Calculated properties

DFT (r2SCAN) predicts that Ni₉FeTi₂ in P4/mmm, #123 has a states at the Fermi level of 0.35 per eV per atom.
DFT (r2SCAN) gives PtAu2Ga6 in Immm a mean Bader basin volume (Pt) of 23.9 Å³, a mean Bader basin volume (Au) of 24.5 Å³ and a mean Bader basin volume (Ga) of 15.4 Å³.
DFT (r2SCAN) gives BiSnIn₄ in Pmma, #51 a volume of 28.0 Å³ per atom.
hybrid DFT (HSE06) predicts that VS3O9 in Cc has a computed band gap of 1.56 eV.